Simulation summary

At the r2SCAN level, the (01-13) facet of Sc2ZrN2Se (P-3m1, trigonal) shows a surface energy per unit area of 1.12 J m⁻².
According to r2SCAN+rVV10, NH4In4Br5 (P-4, tetragonal) has a bulk elastic modulus of 19 GPa.